First-principles data

Ga1 In1 O4 Zn1 (P2/m, No. 10), Rh on the Ga site, ordered Ga/Zn rows, net charge +1, S = 1/2 spin state, roughly Cs-symmetric by HSE06 hybrid DFT -> net spin on all the Ga atoms 0.02 electrons, net spin on all the In atoms 0.00 electrons, net spin on all the O atoms 0.32 electrons, net spin on all the Rh atoms 0.65 electrons, net spin on all the Zn atoms 0.01 electrons
amorphous Si3N4 with 4.3 NH2 and 4.3 NH per nm², WCl5 adsorbed on a full inhibitor layer of acetylacetone (enol) (bound by Hacac + NH2* → C5H7O2* + NH3; 3.4 per nm²), less one molecule per cell,, 1.16 nm² cell by r²SCAN+rVV10 (remark: not checked against measurements; one patch of a glass that a learned potential made; the slab has a lower form) -> molecular adsorption energy (negative if bound) -1.72 eV
quartz (SiO2) (P3_221, No. 154), B at an interstitial site, energetically preferred configuration in each charge state by HSE06 hybrid DFT (remark: not checked against measurements) -> change in formation energy at a hydrostatic volume change of -1.5% (charge +1, Fermi level at the valence band top) 65 meV, change in formation energy at a hydrostatic volume change of +1.5% (charge +1, Fermi level at the valence band top) -59 meV, change in formation energy at -2% biaxial strain in the (001) plane (charge +1, Fermi level at the valence band top) 95 meV, change in formation energy at -1% strain under uniaxial stress along [100] in the most favourable orientation (charge +1, Fermi level at the valence band top) -21 meV, change in formation energy at +1% strain under uniaxial stress along [100] in the most favourable orientation (charge +1, Fermi level at the valence band top) -129 meV
clean rutile TiO2(110) surface, etch step Cl2(g) → Cl (on 1 O) + Cl (on 1 Ti) (Cl2 breaking its Cl-Cl bond), 1.15 nm² surface cell by rev-vdW-DF2//r²SCAN+rVV10 (remark: not checked against measurements; sensitive to the slab's thickness) -> adsorption energy before reaction (negative if bound) -0.47 eV, reaction energy (from the separated reactants to the product) -0.56 eV
tetragonal (P42/nmc) HfO2 with Al on 6.25% of the cation sites, Y on 6.25% of the cation sites and compensating vacancies on 3.12% of the O sites, stress-free, one quasi-random Hf28Al2Y2O62 cell by HSE06 hybrid DFT (remark: not checked against measurements; the tetragonal cell is distorted, and is tetragonal only on average) -> shortest edge of the pseudocubic cell 5.090 Å, middle edge of the pseudocubic cell 5.095 Å, longest edge of the pseudocubic cell 5.146 Å
system of two uncharged P atoms in free space, vs. Ecm, classical scattering on the repulsive part of V(r), lowest state found by scalar-relativistic MP2 (remark: not checked against measurements) -> momentum-transfer cross section (at 100 eV) 3.01 Å², momentum-transfer cross section (at 300 eV) 1.60 Å², momentum-transfer cross section (at 1000 eV) 0.727 Å², momentum-transfer cross section (at 3000 eV) 0.298 Å²
a-HfO2 with a surface OH coverage of 6.7 per nm², H2O adsorbed on a full inhibitor layer of methanesulfonic acid (bound by MeSO3H + OH* → CH3SO3* + H2O; 4.2 per nm²), 1.19 nm² supercell by transition-state theory on rev-vdW-DF2//r²SCAN+rVV10 (remark: r2SCAN+rVV10 missed its lab check on layers' densities and losses; one patch of a glass that a learned potential made) -> Arrhenius activation energy of molecular desorption (250 °C) 0.70 eV, log10 of the rate constant of molecular desorption in s⁻¹ (150 °C) 8.2, log10 of the rate constant of molecular desorption in s⁻¹ (250 °C) 9.8, log10 of the rate constant of molecular desorption in s⁻¹ (350 °C) 10.9, log10 of the rate constant of molecular desorption in s⁻¹ (450 °C) 11.6
Rh(7 7 5) (Fm-3m, No. 225), unreconstructed (111) vicinal by DFT (PBEsol) (remark: not checked against measurements) -> work function 5.1 eV [expt.: Rh (fcc, Fm-3m): work function 4.9 eV]
GaCl3/(2×2)-O/Ru(0001) with a quarter monolayer of hcp-site O, adsorbed without dissociation, 0.99/nm² by r²SCAN+rVV10 (remark: at best metastable, as a reacted form is lower in r2SCAN+rVV10) -> net Bader charge on the adsorbate 0.02 e, work function change on adsorption 0.48 eV
gas-phase reaction CH2CHCHO → CH2CH + HCO by PBE0-D3(BJ) (remark: not checked against measurements) -> reaction enthalpy at 298 K 401.6 kJ/mol, reaction entropy at 298 K and 1 bar 180 J/(mol K)
a-In–Ga–Zn–O with cation ratio In:Ga:Zn = 2:3:1, O atom (bonded to 1 In, 2 Ga and 1 Zn; to 1 In and 2 Ga without the defect; 2.78 Å from the defect) at an O vacancy (charge 0; the missing O was bonded to 2 In, 1 Ga and 1 Zn; nearest metals Ga at 1.6 Å, In at 1.7 Å, Zn at 2.1 Å, In at 2.5 Å and In at 3.5 Å) by LAK on r²SCAN geometries (remark: such values missed their lab check; a learned potential made the glass) -> quadrupole coupling C_Q of ¹⁷O 3.17 MHz
gas-phase dissociation GaH2(OEt)⁻ → GaH(OEt) + H⁻ by ωB97M-V//ωB97X-D3(BJ) (remark: not checked against measurements) -> dissociation energy at 0 K 2.84 eV